Calculated properties

formula	symmetry	case	functional	result
TaRhNi4	F-43m	-	DFT-HSE06	formation energy -0.2 eV per atom
rhombohedral Sn7S3Se4	R3m	on the lattice of Pb7S3Se4	DFT-PBEsol	mean distance from the Sn site to its 6 nearest neighbours 3.008 Å